DFT results

Task: estimate the r2SCAN result for S_O–N_O in beta-Ga2O3 (q = -1, 4-fold and 3-fold coordinated O sites, host O–Ga bond lengths 1.87–2.07 Å and 1.84–1.94 Å, respectively) (remark: such values missed their lab check).
Answer: ΔEB(O 1s) relative to the perfect crystal (initial state, mean of 2 atoms 2.4 Å from the defect centre) -0.81 eV, initial-state O 1s core-level shift ΔEB with respect to the perfect crystal for the atom at 2.8 Å from the defect centre -0.34 eV, ΔEB(O 1s) relative to the perfect crystal (initial state, mean of 2 atoms 3.8 Å from the defect centre) -0.49 eV and ΔEB(O 1s) relative to the perfect crystal (initial state, mean of 2 atoms 3.9 Å from the defect centre) -0.45 eV

Task: estimate the ωB97X-D3(BJ) result for the activated complex in the gas-phase addition reaction between OsO4 and CH3OH that gives OsO3(CH3O)(OH) (reaction path with spin multiplicity 1).
Answer: magnitude of ν_imag 1160 cm-1 and Hirshfeld fragment charge (first reactant) 0.01 e

Task: estimate the r2SCAN result for an In atom (bonded to 5 O; 3.24 Å from the defect) at an O vacancy with one H 2.1 Å away (charge -1; as H on metal; the missing O was bonded to 1 Ga and 3 Zn; the metals nearest to the vacant site are Ga at 1.7 Å, Zn at 1.8 Å, Zn at 2.0 Å, Zn at 2.6 Å and Zn at 2.7 Å) in amorphous InGaZnO4 generated with a cooling rate of 270 K/ps (remark: not checked against measurements; a learned potential made the glass; it may ionize in a larger cell; metals trap two of the electrons, and in HSE06 such forms are almost never as stable as charge +1; includes a lasting rearrangement of the glass; without the cell's charged background, about 0.2 eV higher per unit of positive charge; with the core hole its sign may differ).
Answer: initial-state chemical shift of the In 1s binding energy from its mean in the defect-free film 0.06 eV and initial-state chemical shift of the In 1s XPS binding energy from the same atom's defect-free value 0.00 eV

Task: estimate the r2SCAN result for S_As–Be_Ga in CuAu-I ordered In0.5Ga0.5As (In and Ga in alternate (001) planes (the real alloy is mostly random), charge 0, Cs symmetry, local vibrational mode: the 3rd highest of 3).
Answer: proportion of the vibrational mode's kinetic energy localised on the beryllium of the defect 0.85, KE(As)/KE(mode) for As at 2.33 Å from defect Be (maximum over 3 such atoms) 0.04, fractional contribution to the mode's kinetic energy from the 2nd largest contributor of 3 arsenic atoms 2.33 Å from the defect's beryllium 0.03, fraction of the mode's kinetic energy on an As atom 2.33 Å from the defect's Be (3rd largest fraction among 3 such atoms) 0.03 and polar angle θ of the displacement relative to c (defect Be) 58 degrees

Task: estimate the r2SCAN + transition-state theory result for H_i defect in amorphous Ga-Zn oxide, cation ratio Ga:Zn = 1:5 (150-atom model no. 5) (remark: a learned potential made the glass; the activation energy is too high, to judge by measurements).
Answer: log10 of the pre-exponential factor of the diffusion coefficient in cm²/s, q = +1, from 100 to 400 °C -0.6

Q: What does PBEsol on r2SCAN geometries give for Cr solute in VN in P-6m2, no. 187 (Δμi ≤ 0 and vacancy E_f ≥ 0 as the only bounds on the rich limits, no limits from other compounds) (remark: not checked against measurements)?
A: The equilibrium interstitial diffusion activation energy Q in the V-rich limit, measured from its lowest-energy site is 8.95 eV and the equilibrium interstitial diffusion activation energy Q in the N-rich limit, measured from its lowest-energy site is 11.70 eV.

Task: estimate the DD-PBE0 on HSE06 geometries result for Be_Ga–Be_Ga in GaN (charge -1, spin 1/2, about Cs symmetry, nucleus: Ga with 4 N at 1.93 to 1.98 Å, 2.88 Å from the atom with the most spin) (remark: the isotropic part lacks core polarization).
Answer: A_iso(⁶⁹Ga) -7.11 MHz and ⁶⁹Ga anisotropic hyperfine parameter b (A∥ = a + 2b) 0.27 MHz

Q: What does rev-vdW-DF2 give for the conversion of surface-bound CH3CH2I to surface-bound C2H5 and one I adatom on Rh(111) with acac preadsorbed at an areal density of 1.9 nm⁻² (1.57 nm² cell, acac: acetylacetonate) (remark: this method missed its lab check on clean surfaces' barriers; any barrier to entering the layer is left out)?
A: The saddle-point energy with respect to the gaseous reactant is -0.74 eV.